Q: What does r2SCAN give for Mg₃Zn₃S₅Se (No. 8)?
A: The calculated widest gap near the Fermi level is 3.147 eV and the calculated gap between filled and empty levels is 3.147 eV.

Q: What does HSE06 give for ZrRhSb (zirconium rhodium antimonide) (No. 216) (remark: doubtful: differences from other cells or methods may come from unequal k-meshes, smearings or other settings)?
A: The calculated widest gap near the Fermi level is 1.572 eV.

Task: estimate the r2SCAN+SOC result for a S_{P} center (site 3 of 7) in Ga₆AlP₇ (gallium aluminum phosphide) (No. 160) (1 in 21).
Answer: calculated widest gap near the Fermi level 1.544 eV and calculated gap between filled and empty levels 0.000 eV

Q: What does r2SCAN give for ordered Sc₀.₅In₀.₅N (No. 6)?
A: The calculated widest gap near the Fermi level is 1.880 eV and the calculated gap between filled and empty levels is 1.880 eV.

Task: estimate the DD-r2SCANH+SOC result for a Sn_{Ca}⁰ center (5-fold site) in Ca₂SnS₄ (calcium tin sulfide) (No. 40) (28-atom cell).
Answer: calculated widest gap near the Fermi level 3.452 eV and calculated gap between filled and empty levels 3.452 eV
In experiments on undoped Ca2SnS4 (orthorhombic), the band gap is 2.32 eV.

Task: estimate the revM11 result for P substituting for S (next to 4 Zn) in HgZn2S2Se (R3m) (1 in 8) (remark: doubtful).
Answer: calculated widest gap near the Fermi level 2.371 eV, net spin moment of the cell 0.000 μB and largest spin moment on one atom 0.000 μB

Q: What does HSE12 give for a V_{S}⁰ center (next to 1 Sn and 2 W) in a sheet of SnWMoS₆ (tin tungsten molybdenum sulfide) (27-atom cell) (remark: doubtful: the k-mesh, or the interpolation on it, may be too coarse)?
A: The calculated widest gap near the Fermi level is 1.428 eV and the calculated gap between filled and empty levels is 1.428 eV.

Task: estimate the HSE06 result for W substituting for Sn in Sn6SiO8 (I-4m2) (1 in 12) (remark: doubtful: the moment doesn't fit the electron count, so bands are partly filled on this k-mesh).
Answer: calculated widest gap near the Fermi level 0.405 eV, calculated gap between filled and empty levels 0.000 eV, net spin moment of the cell 3.5 μB and largest spin moment on one atom 2.091 μB

Q: What does HSE06 give for SrCa3Hf4O12 (Pm)?
A: The calculated widest gap near the Fermi level is 6.072 eV and the calculated gap between filled and empty levels is 6.072 eV.

Task: estimate the HSE03 result for a V_{Fe}⁰ center in InCuFe₂Se₄ (indium copper iron selenide) (No. 121) (32-atom cell).
Answer: calculated widest gap near the Fermi level 1.102 eV, calculated gap between filled and empty levels 1.102 eV, net spin moment of the cell 6 μB and largest spin moment on one atom 3.837 μB

Q: What does SCAN0 give for a Cd_{Lu} center in M'-type LuTaO₄ (1 in 4)?
A: The calculated widest gap near the Fermi level is 5.226 eV, the net spin moment of the cell is 1 μB and the largest spin moment on one atom is 0.197 μB.

Q: What does HSE06 give for a V_{Ba}⁰ center in BaMg₂As₂O₈ (No. 148) (52-atom cell)?
A: The calculated widest gap near the Fermi level is 4.997 eV, the calculated gap between filled and empty levels is 0.000 eV, the net spin moment of the cell is 2 μB and the largest spin moment on one atom is 0.238 μB.